* polar o-HfO2 with 3.12% of the cations replaced by Sr and 1.56% of the O sites left vacant as compensation, mechanically free, single SQS configuration Hf31SrO63, uniform polarization flip, spacer layers turn polar and polar layers turn into spacers: HSE06 on r²SCAN+rVV10 geometries (remark: another path to the same state is lower) calculated band gap (at the transition state) 5.38 eV
* H interstitial in an amorphous In-Zn mixed oxide (In:Zn = 1:2 by moles of metal), -1 charge state, OH with O bonded to Zn×3 (2.00/2.03/2.13 Å), d(H···O) = 2.68 Å to the next O: DFT (r2SCAN) (remark: a learned potential made the glass; this method's wavenumbers just missed their lab check) harmonic O-H stretch wavenumber 3623 cm-1, O-H bond length 0.970 Å, Bader charge of H 0.54 e
* reaction H2* → 2 H* on Si/Ti-terminated C54-TiSi2(131) (axes a < b < c): rev-vdW-DF2 H-H distance in the transition state (breaking bond) 1.12 Å, magnitude of the transition state's imaginary frequency (rigid slab) 944 cm-1, net Bader charge on the adsorbate in the transition state -0.51 e, zero-point correction to the forward barrier -0.07 eV
* cyclo[C(CH2CH3)CH2CH2CHCH] adsorbed on Si-terminated IrSi(011) (axes b < a < c): r²SCAN+rVV10//rev-vdW-DF2 (remark: the same calculation in rev-vdW-DF2 missed its lab check) formation energy (against CH4(g) and H2(g)) 5.21 eV